Calculated properties

According to LAK on r²SCAN geometries, an H atom (of a hydroxyl; nearest O at 0.983 and 1.76 Å; its O has Ga at 1.83 Å (which has 4 O)) at interstitial H (charge -1; as a hydroxyl; nearest metals Ga at 2.3 Å, Ga at 2.5 Å, Ga at 2.6 Å, Ga at 2.7 Å and Ga at 2.7 Å) in amorphous indium gallium oxide with an atomic In:Ga ratio of 1:5 (remark: such values missed their lab check, which had only other elements; a learned potential made the glass; metals trap two of the electrons, and in HSE06 such forms are almost never as stable as charge +1; includes a lasting rearrangement of the glass) has a ²H quadrupolar coupling constant (C_Q) of 0.228 MHz and an asymmetry ηQ of the quadrupole coupling tensor of 0.04.
According to DFT-r2SCAN, an H atom (neighbours In at 1.82 Å (which has 4 O), In at 2.27 Å (5 O); nearest O at 2.81 and 2.89 Å) at an O vacancy holding one H (charge +1; as H on metal; the missing O was bonded to 4 In; nearest metals In at 1.9 Å, In at 2.4 Å, In at 2.4 Å, In at 2.8 Å and Zn at 3.5 Å) in amorphous indium zinc oxide with an atomic In:Zn ratio of 2:1 (remark: such values missed their lab check, which had only other elements; a learned potential made the glass) has a ²H quadrupolar coupling constant (C_Q) of 0.057 MHz and an asymmetry ηQ of the quadrupole coupling tensor of 0.07.
At the HSE06 on r²SCAN geometries level, an H atom (of a hydroxyl; nearest O at 0.989 and 1.83 Å; its O has In at 2.20 Å (which has 6 O), In at 2.20 Å (7 O), In at 2.48 Å (6 O)) at interstitial H (charge +1; as a hydroxyl; nearest metals In at 2.5 Å, In at 2.6 Å, Ga at 2.6 Å, In at 3.0 Å and In at 3.3 Å) in amorphous In-Ga oxide (In:Ga = 2:1) (remark: such values missed their lab check, which had only other elements; a learned potential made the glass) shows a ²H quadrupolar coupling constant (C_Q) of 0.227 MHz and an asymmetry ηQ of the quadrupole coupling tensor of 0.03.
At the DFT-r2SCAN level, an H atom (of a hydroxyl; nearest O at 0.968 and 2.22 Å; its O has Ga at 1.94 Å (which has 5 O), In at 2.31 Å (6 O)) at interstitial H (charge +1; as a hydroxyl; nearest metals Ga at 2.4 Å, Ga at 2.6 Å, In at 2.8 Å, In at 3.1 Å and Zn at 3.3 Å) in low-density non-crystalline InGaZnO₄ (mass density 5.24 g/cm³) (remark: such values missed their lab check, which had only other elements; a learned potential made the glass; includes a lasting rearrangement of the glass) shows a ²H quadrupolar coupling constant (C_Q) of 0.295 MHz and an asymmetry ηQ of the quadrupole coupling tensor of 0.06.